First-principles data

With TPSS, we obtain for C substituting for N (site 1 of 2) in HfZr2N3 [Immm] (16.7% C) (remark: doubtful: the k-mesh, or the interpolation on it, may be too coarse) an electronic density of states near the Fermi level (within about 0.4 eV) of 0.276 states/eV per atom.

With LDA, we obtain for neutral Vac_Sb in BSbO4 [I-4] (24-atom simulation cell, with respect to the elemental phases) (remark: doubtful: it includes the strain energy of another functional's geometry) a formation energy of 11.97 eV.

Calculations on TiTaSi4 [Amm2] with r2SCAN (remark: doubtful: it includes the strain energy of another functional's geometry) yield an E_f of -0.41 eV atom⁻¹.

Calculations on CuInSn2O6 [R3] with PBE yield an electronic density of states near the Fermi level (within about 0.4 eV) of 0.147 states/eV per atom.

Calculations on a 2D sheet of Sb2Se3 [Pnma] (2 monolayers) with HSE06 yield a computed electronic band gap of 1.22 eV. As measured, bulk Sb2Se3 (orthorhombic, Pnma) has a band gap of 1.2 eV.

Calculations on P_Si (site 6 of 7) in Sn2Ge3Si7 [P3m1] (doped with 4.76% phosphorus) with LAK yield an electronic density of states near the Fermi level (within about 0.4 eV) of 0.116 states/eV per atom.

With PBE+D3(BJ), we obtain for a sheet of TaSSe [R3m] (3 layers) an energy of cleavage of 0.59 J m⁻².

Calculations on a 2D sheet of Ta2SnSe6 [C2/m] (2 monolayers) with LDA yield an electronic density of states near the Fermi level (within about 0.2 eV) of 0.323 states/eV per atom.

With PBEsol, we obtain for the (11-20) surface of wurtzite HgTe [P63mc] (6.9 Å film) a computed direct gap Eg,dir of 1.183 eV. As measured, bulk HgTe (zincblende, F-43m) has a band gap of 0.0 eV (298 K, zero-gap, direct).

With r2SCAN, we obtain for a neutral Si-on-C antisite (site 1 of 2) in Si6Sn3GeC2 [P3] (36-atom cell) a computed widest band gap in the vicinity of the Fermi level of 0.530 eV and a computed occupied-unoccupied gap of 0.530 eV.

Calculations on RuNi2Al3 [Cmmm] with PET-OMat-S (machine-learned potential) yield an incompressibility of 171 GPa.

Calculations on a sheet of SnPtSe4 with HSE06@PBE yield a valence band maximum below the vacuum level of 5.88 eV.

Calculations on a 2D sheet of Mo2SeS3 with PBE yield a valence band maximum below the vacuum level of 5.75 eV.

With LDA, we obtain for dhcp Co [P6_3/mmc] an electronic density of states near the Fermi level (within about 0.4 eV) of 1.022 states/eV per atom, a degree of spin polarisation around EF of -47.83 % and a highest spin magnetic moment among all atomic sites of 1.634 Bohr magnetons. As measured, Co (phase not stated) has an ordered moment of 1.71 μB (for Co, net of 3d and 4s parts, neutron diffraction).

Calculations on rutile-type RuO2 with PBEsol yield a ρλ figure of merit for c-axis transport of 11.11 10⁻¹⁶ Ω m².

Calculations on neutral Ga_P (site 2 of 3) in In4GaP3As2 [Cm] (30 atoms/cell) with PBEsol (remark: doubtful: the moment doesn't fit the electron count, so bands are partly filled on this k-mesh) yield a total spin magnetic moment of the cell of 0.875 Bohr magnetons and a highest spin magnetic moment among all atomic sites of 0.122 Bohr magnetons.

Calculations on Ge2SiC [Pmn2_1] with PBEsol yield an electronic density of states near the Fermi level (within about 0.2 eV) of 0.241 states/eV per atom.

With rev-vdW-DF2, we obtain for the (100) surface of Mn2CuSn [Ama2] (8.6 Å film) an electronic density of states near the Fermi level (within about 0.2 eV) of 0.815 states/eV per atom, a degree of spin polarisation around EF of -16.08 % and a highest spin magnetic moment among all atomic sites of 3.219 Bohr magnetons.

Calculations on neutral As_i in 2H-InAs (As-rich limit, 36-atom supercell) with r2SCAN yield a formation energy of 2.57 eV.

Calculations on a sheet of ZrSSe [P3m1] (4 layers) with HSE06 yield a computed direct gap Eg,dir of 1.821 eV.

With r2SCAN, we obtain for Cl_S (site 3 of 3) in Hf2S3Se [P3m1] (on 1 of 12 sublattice sites) (remark: doubtful: it includes the strain energy of another functional's geometry) a ΔE_sub of 0.12 eV.

With r2SCAN, we obtain for MgCdO2 [Pm] an E_f of -2.00 eV atom⁻¹.

With r2SCAN, we obtain for a thin film exposing the (100) face of MnCoF4 (t_film ≈ 10 Å, surface ∥ parent {110}_tet, Cl replacing the outermost F) a magnetization M of 1.33 μB/atom.

Calculations on Se substituting for Te (3-fold site) in pilsenite (Bi4Te3) [R-3m] (1 in 12) with LDA yield a computed occupied-unoccupied gap of 0.123 eV.

Calculations on GaAl2As3 [P3m1] with r²SCAN+D4 yield a computed direct gap Eg,dir of 1.613 eV.

With LDA, we obtain for the α-quartz SiO2 (0001) surface [P3_121] (9.1 Å thick film) a valence band maximum below the vacuum level of 8.62 eV. Measurements on SiO2 (amorphous) find an ionisation energy of 9.4 eV.

With PBEsol, we obtain for the TiO2 (010) surface [Pnma] (3.7 Å thick film) an E_vac − E_CBM of 4.29 eV. Experiment gives TiO2 (rutile, P42/mnm) an electron affinity of 4 eV (single crystal, vacuum-reduced n-type, derived using Au work function 4.9 eV, Au Schottky barrier height).

Calculations on Al3As2PO12 [C2] with HSEsol yield a computed electronic band gap of 5.99 eV.

With PBEsol, we obtain for Sb_Ta in TiTaCN [R3m] (on 1 of 7 sublattice sites) a ΔE_sub of 6.13 eV.

Calculations on Hf_Ti (6-fold site) in Ti3Nb3Al2C4 [P-3m1] (doped with 16.7% hafnium) with PBE yield an electronic density of states near the Fermi level (within about 0.4 eV) of 0.319 states/eV per atom.

Calculations on the CdNiO2 (11-20) surface [P3m1] (9.8 Å thick film) with PBE (remark: doubtful: it includes the strain energy of another functional's geometry) yield a γ_surf of 0.52 J m⁻².

With r2SCAN, we obtain for InAlMgO4 [R3m] a volume of 11.1 Å3/atom.